Simulation summary

| formula | space group | case | method | remark | result |
|---|---|---|---|---|---|
| amorphous-phase In2O3 | - | In atom (bonded to 6 O; 2.03 Å from the defect) at an O vacancy (charge +2; the missing O was bonded to 3 In; nearest metals In at 2.0 Å, In at 2.1 Å, In at 2.2 Å, In at 3.4 Å and In at 3.6 Å) | r²SCAN | not checked against measurements; a learned potential made the glass; without the cell's charged background, about 0.2 eV higher per unit of positive charge; with the core hole its sign may differ | initial-state In 1s binding-energy shift (relative to its element's mean in the defect-free film) 0.17 eV; initial-state In 1s binding-energy shift (relative to the same atom without the defect) 0.14 eV |
| θ-alumina | - | v_O, on O bonded to 3 Al at 1.83 Å on average, magnetization 1 μB per cell at charge +1 and 0 μB per cell at charge 0, not the lowest-energy form at charge 0 | DD-r2SCAN | one charge is never the lowest (negative U) | transition level above valence band (+1/0) 4.66 eV; transition level below conduction band (+1/0) 3.99 eV |
| sigma-9 (114)[1-10] symmetric tilt grain boundary in bcc Mo containing Ca | - | area per solute atom of 0.84 nm² | RPBE | only its sign in r2SCAN was checked against measurements | Rice-Wang change in the work of separation per solute atom (negative if embrittling) (solute left where the cleavage finds it) -1.48 eV |
| tetragonal ZrO2 (P42/nmc) whose cation sites are 6.25% La and 6.25% Sc and whose O sites are 3.12% vacant for charge compensation | - | no applied stress, one SQS realization with cell contents Zr28La2Sc2O62 | HSE06 | the same calculation in r2SCAN+rVV10 missed its lab check; the tetragonal cell is distorted, and is tetragonal only on average; the cell is held, and may deform if free; functionals disagree widely | mean static permittivity (at fixed strain) 32.4; lowest principal static permittivity (at fixed strain) 24.0; middle principal static permittivity (at fixed strain) 32.9; highest principal static permittivity (at fixed strain) 40.1 |
| Ag/Cu(100) (single adatom, 3% biaxial compression) | - | - | transition-state theory on PBEsol with r2SCAN+rVV10's prefactor | not checked against measurements | rate per path of hopping in the easiest direction (25 °C) 450000 s⁻¹; rate per path of hopping in the easiest direction (100 °C) 9.9e+06 s⁻¹; rate per path of hopping in the easiest direction (250 °C) 3.4e+08 s⁻¹; rate per path of hopping in the easiest direction (400 °C) 2.4e+09 s⁻¹ |
| unpassivated germanium (100) in the p(2×2) tilted-dimer structure | - | surface Ge atom (bonded to 4 Ge, and to Al of the adsorbate; 1.8 Å below the adsorbate-free surface's top heavy atom) beside the adsorbed product of the step AlMe2(OiPr) → AlMe(OiPr)* + Me*, adsorption density 0.78 nm⁻² | r2SCAN+rVV10 | the product may have lower forms | shortest bond length Ge-Ge 2.44 Å; longest bond length Ge-Ge 2.61 Å; bond length Ge-Al (to the adsorbate) 2.73 Å |
| c-boron nitride | - | (Mg_B–O_N) defect complex, charge 0, atom: O with 3 B at 1.58 Å and 1 Mg at 1.81 Å, part of the defect | HSE06 ΔSCF on r2SCAN geometries | such values missed their lab check | core-level O 1s binding-energy shift (relative to O on N's site at charge +1) -0.98 eV |
| lone Ir atom adsorbed on Ni(111) with both in-plane lattice constants expanded by 1.5% | - | - | transition-state theory on r2SCAN+rVV10 with RPBE's prefactor | not checked against measurements | rate per path of hopping in the easiest direction (25 °C) 9.1e+10 s⁻¹ |
| (100) surface of TiN, initially bare, where 2.8 N per nm² are each replaced by 2 O | - | recoil ejection of TiO3 from the surface, outward-normal kick to the whole TiO3 group incl. shared ligands, 3 Ti-N and 8 O-Ti bonds to the surface, Ti 1.64 Å below the highest atom, 0.71 nm² cell, 0 K, one trajectory, 19.26 eV recoil | r2SCAN molecular dynamics | - | gain in potential energy (at 8.57 fs) 1.75 eV; gain in potential energy (at 17.62 fs) 4.97 eV; gain in potential energy (at 27.25 fs) 7.57 eV; gain in potential energy (at 39.85 fs) 9.30 eV; gain in potential energy (at 54.91 fs) 12.16 eV; gain in potential energy (at 76.51 fs) 15.43 eV |
| (EtCp)2Ru adsorbed on clean Pd(111) | - | non-dissociative adsorption, θ = 0.95 nm⁻² | r2SCAN+rVV10 | partly dissociated, with a bond stretched by over 18% | net Bader charge on the adsorbate 0.22 e; work function change on adsorption -1.79 eV |
| monoclinic (P21/c) HfO2 with Al on 6.25% of the cation sites and Mo on 3.12% of the cation sites | - | stress-free, one quasi-random Hf29Al2MoO64 cell | PBEsol | not checked against measurements | energy relative to the polar Pca21 phase -55.6 meV per formula unit |
| the aqueous cleavage of the Ge-Ge bond of GeH2(GeH3)-GeH3 (a cluster model of germanium) by HF | - | 6 further explicit waters, etchant at 1 mol/L, an alternative to the lowest path found, direct path with no adduct | PBE0-D3(BJ)/SMD//B3LYP-D4 | this method missed its lab check; rough, as a constrained structure stands in for a saddle; ωB97M-V's barriers for Ge and SiGe are far above those from measured etch rates | Gibbs energy barrier at 25 °C (largest rise from the reactants or any minimum reached first) 163.2 kJ/mol |
| an NbOI2-type monolayer of TaOClBr (Cl and Br on alternate bridges, with the metals paired across Cl) | - | in a form with the metals paired across the other halogen, from a polar start, on its own relaxed lattice | r²SCAN | not checked against measurements; it has no polar well | energy relative to the polar form -3.59 meV per 8-atom cell |
| zinc blende ZnO co-doped with 16.7% Li and 16.7% Sc on the cation sites | - | no applied stress, one SQS realization with cell contents Zn32Li8Sc8O48 | PBEsol | not checked against measurements | lattice constant a 4.564 Å |
| the aqueous conversion of [Sr(C6H5O2)(H2O)7]⁺ (square antiprismatic, singlet, ligand bound by 1 phenolic O, protonated at phenolic O) to [Sr(C6H5O2)(H2O)6]⁺ (dodecahedral, singlet, ligand bound by 1 phenolic O and 1 phenolic OH, protonated at coordinated phenolic O) | - | balanced by liquid water; ligand, in any protonation state: catecholate | ωB97M-V/SMD//B3LYP-D4 with 12 explicit outer waters and a learned potential's vibrations | not checked against measurements; unsure by about 10 kJ/mol | standard Gibbs energy change at 25 °C 4.0 kJ/mol |
| amorphous In-Ga-Zn-O (In:Ga:Zn = 2:3:1) | - | O atom (bonded to 3 Ga; 3.39 Å from the defect) at interstitial H (charge -1; as H on metal; nearest metals In at 1.7 Å, In at 3.0 Å, Ga at 3.1 Å, Ga at 3.3 Å and Ga at 3.6 Å) | r²SCAN | not checked against measurements; a learned potential made the glass; usually not the lowest form at this charge; without the cell's charged background, about 0.2 eV higher per unit of positive charge; with the core hole its sign may differ | initial-state O 1s binding-energy shift (relative to its element's mean in the defect-free film) 0.23 eV; initial-state O 1s binding-energy shift (relative to the same atom without the defect) -0.06 eV |
| perovskite CaTiO3 with 1 Na for Ca and 1 F for O in 8 formula units | - | lowest arrangement found, stress-free, space group Pm, pseudocubic axes a ≤ b ≤ c, single domain at 0 K and fixed strain | LDA | the same calculation in r2SCAN+rVV10 missed its lab check; the perovskite cell's tilts and polarity may come from its cation order; functionals disagree over twofold along one direction; the cell is polar, so this may be a frozen ferroelectric's response; r2SCAN+rVV10 overestimates undoped CaTiO3's permittivity | lowest principal static permittivity 80.9; middle principal static permittivity 134; highest principal static permittivity 137 |
| Sb-for-Si substitution at the CSL interface of tetragonal MoSi2(110) and TiN(111) (Ti-terminated) | - | area per solute 0.71 nm², supercell with 4:9 surface cells, rotation angle 0.1°, in-plane strains in TiN of 0.9% and 0.6% | PBEsol | not checked against measurements; an idealized interface, with no sites tried inside the TiN | segregation energy from a substitutional site in bulk MoSi2 (negative if bound) (most stable site) -0.53 eV |
| hydroxylated (-111) surface of monoclinic ZrO2 with 4.5 bridging OH groups per nm² | - | N atom (bonded to 2 C and Si, and to Zr of the surface) of intact adsorbed SiH2(NEt2)2, adsorption density 0.75 nm⁻² | PBEsol ΔSCF on r2SCAN+rVV10 geometries | its lab check passed, but had no case like this; a bond of the surface opens | core-level N 1s binding energy (from the vacuum level of the adsorbate-free surface, calibrated to one measured line) 403.25 eV |
| shorted metal-ferroelectric-metal structure of Pca2_1 Hf0.5Zr0.5O2(001) with Mo(111) as top and bottom electrodes | - | monodomain ferroelectric 8 cation layers thick, bcc Mo strained to be commensurate with it, ordered cation sublattice, sharp interfaces, zero of polarization at cubic fluorite | RPBE on r2SCAN+rVV10 geometries | the same calculation in HSE06 missed its lab check; the electrode is strained by up to 6.3%; an electrode reconstructed | electron barrier (interface that the polarization points toward) 2.17 eV; hole barrier (interface that the polarization points toward) 2.00 eV |
| a free-standing (110) film of 6 cation layers cut from rutile (P42/mnm) SnO2 | - | 2×1 cell, bare | one-shot HSE06 on r2SCAN+rVV10 orbitals and geometries | this method missed its lab check; the k-mesh can miss a band edge | ionisation energy (from the bulk band edge, mean of both faces) 9.14 eV |
| interstitial H near the interface of HfO2 on Ga-terminated GaAs(001) | - | 5.4 Å into the GaAs from interface 2, the lower cation-terminated (001) face of GaAs against HfO2, bonded to 1 As + 1 Ga at charge +1, bonded to 1 Ga at charge -1 | HSE06 | one site in one model; a metastable level; its depth differs with its charge; this method missed its lab check; includes rebonding | vertical level above valence band of GaAs (charge 0 to -1) 1.88 eV; relaxation energy after the vertical transition (charge 0 to -1) 1.42 eV; mass-weighted displacement ΔQ between the charge states (0/-1) 9.8 amu^½ Å |
| clean Ru(0001) | - | C atom (bonded to H and 2 C) of intact adsorbed Pt(MeCp)Me3, adsorption density 0.99 nm⁻² | r2SCAN ΔSCF on r2SCAN+rVV10 geometries | not checked against measurements; partly dissociated, with a bond stretched by over 18%; at best metastable, as a reacted form is lower | core-level C 1s binding-energy shift (relative to C bonded to H, 2 C and Pt in gaseous Pt(MeCp)Me3, 1.43, 1.43 and 2.33 Å from its heavy neighbours, after adding the adsorbate-free surface's work function) -1.37 eV; initial-state part of the C 1s shift (relative to C bonded to H, 2 C and Pt in gaseous Pt(MeCp)Me3, 1.43, 1.43 and 2.33 Å from its heavy neighbours, after adding the adsorbate-free surface's work function) 0.77 eV; final-state (screening) part of the C 1s shift (relative to C bonded to H, 2 C and Pt in gaseous Pt(MeCp)Me3, 1.43, 1.43 and 2.33 Å from its heavy neighbours, after adding the adsorbate-free surface's work function) -2.14 eV |
| the aqueous cleavage of the Al-O bond of AlCl2(H2O)-OAl(OH)2(H2O) (a cluster model of Al2O3) by F⁻ | - | 3 further explicit waters, etchant at 1 mol/L, a path on which the metal first binds the new group | r2SCAN-D4/SMD//B3LYP-D4 | this method missed its lab check; includes the metal's uptake of water; the metal may hold too few waters; forms with a further bridge, which can be much lower, were left out | Gibbs energy of the reactant complex relative to the separated reactants (25 °C) -33.7 kJ/mol; Gibbs energy of the first transition state relative to the separated reactants (Al-F forms and H transfer, 25 °C) -1.6 kJ/mol; Gibbs energy of the intermediate relative to the separated reactants (with the bond whole and a new group other than water on the metal, 25 °C) -68.6 kJ/mol; Gibbs energy of the second transition state relative to the separated reactants (Al-O breaks, 25 °C) -23.6 kJ/mol; Gibbs energy of the product complex relative to the separated reactants (25 °C) -52.0 kJ/mol |
| initially bare α-quartz SiO2(0001), closed by siloxane bridges, after adsorbing 2.8 HCl per nm² | - | removal of one surface atom as H2O(g), 1.44 nm² cell | r2SCAN+rVV10 | not checked against measurements; a rebuilt layer, which a real surface needn't reach; an upper bound | removal energy (at the easiest site found, with any ligands taken from the surface) 2.22 eV |
| rutile TiO2 | P42/mnm | Os on Ti's site, charge -1, spin 1/2, about C2h symmetry, nucleus: O with 3 Ti at 1.95 to 1.96 Å, 4.09 Å from the atom with the most spin, mean of 4 alike | r2SCAN on HSE06 geometries | in a test radical the isotropic part was over 25% off the all-electron value | isotropic ¹⁷O hyperfine coupling a -0.36 MHz; axial ¹⁷O hyperfine coupling b (A∥ = a + 2b) -0.41 MHz |
| interstitial F in amorphous In-Ga-Zn oxide (In:Ga:Zn = 5:1:3) | - | at a site where it rests at charge -1 as a fluoride ion, with F bonded to Ga at 2.10 Å, In at 2.33 Å, Zn at 2.35 Å, In at 2.48 Å, Fermi level at the conduction band minimum, against ½F2 | DD-PBE0 | a learned potential made the glass; not checked against measurements; one site in one model | formation energy (charge -1) -3.53 eV |
| bilayer of GaSe-type In2SeTe (Te-In-In-Se from the bottom) on GaSe-type In2SeTe (Se-In-In-Te from the bottom) in AbbA AccA stacking | - | site letters run upward through the stack, cations lowercase and anions uppercase | LDA | not checked against measurements | energy relative to AbbA BaaB stacking 95.05 meV per unit cell; interlayer spacing between the facing atomic planes 4.012 Å |
| cubic yttrium oxide | - | (Si_Y–O_i) defect complex, charge -1, C1 symmetry, local vibrational mode: the highest of 5 found about its light atoms, mainly a stretch of Si-O | r²SCAN | its lab check passed, but had no case like this | harmonic wavenumber 933 cm-1; harmonic wavenumber (³⁰Si in place of ²⁸Si at the defect's Si) 925 cm-1; harmonic wavenumber (¹⁸O in place of ¹⁶O at the defect's O) 899 cm-1 |
| bare (010) β-Ga2O3 | - | C atom (bonded to O and 2 C, and to O of the surface) of intact adsorbed hexafluoroacetylacetone (enol), adsorption density 0.73 nm⁻² | r2SCAN ΔSCF on r2SCAN+rVV10 geometries | not checked against measurements; the surface is metastable, as it has a lower form; at best metastable, as a reacted form is lower; a bond of the surface opens | core-level C 1s binding-energy shift (relative to C bonded to O and 2 C in gaseous Hhfac, 1.23, 1.43 and 1.54 Å from its heavy neighbours) 0.09 eV; initial-state part of the C 1s shift (relative to C bonded to O and 2 C in gaseous Hhfac, 1.23, 1.43 and 1.54 Å from its heavy neighbours) 1.21 eV; final-state (screening) part of the C 1s shift (relative to C bonded to O and 2 C in gaseous Hhfac, 1.23, 1.43 and 1.54 Å from its heavy neighbours) -1.12 eV |
| Zn monomer at a close-packed step on Ir(100) | - | - | transition-state theory on r2SCAN+rVV10 | this method missed its lab check on barriers | rate per path of hopping on the terrace (25 °C) 0.69 s⁻¹; rate per path of hopping on the terrace (100 °C) 260 s⁻¹; rate per path of hopping on the terrace (250 °C) 220000 s⁻¹; rate per path of hopping on the terrace (400 °C) 9.3e+06 s⁻¹ |
| CH3CH(CH3)CH3 adsorbed on Al-terminated NiAl(100) | - | - | r2SCAN+rVV10//rev-vdW-DF2 | the same calculation in rev-vdW-DF2 missed its lab check | adsorption energy (negative if bound) -0.38 eV; formation energy (against CH4(g) and H2(g)) 1.77 eV |